Q: What does HSE06 give for the V-Cu compound VCu3 [Fm-3m, no. 225] (remark: without LO-TO splitting)?
A: The ω_max(Γ) is 263 cm⁻¹.

Q: What does HSE06 give for Zn3CdBi2P2N8 [P1, no. 1] (remark: without LO-TO splitting)?
A: The ω_max(Γ) is 957 cm⁻¹.

Task: estimate the PBEsol result for the platinum indium germanide Pt5InGe [P4/mmm, no. 123] (remark: without LO-TO splitting).
Answer: ω_max(Γ) 245 cm⁻¹

Q: What does r2SCAN give for SbAlPAs [R3m, no. 160] (remark: without LO-TO splitting)?
A: The ω_max(Γ) is 392 cm⁻¹.